Computed values

compound	symmetry	functional	mean distance from the S site to its 3 nearest neighbours [Å]
TaSnPt₂S₈	P2/m, #10	r2SCAN+D3(BJ)	2.465
WTiMo₂S₈	Pm, #6	PBE+D3(BJ)	2.420
HfPtS₄	P2/m, #10	r2SCAN+D3(BJ)	2.477